At the hybrid DFT (HSE06) level, SrS3 (space group Aea2) shows a formation energy of -1.1 eV atom⁻¹.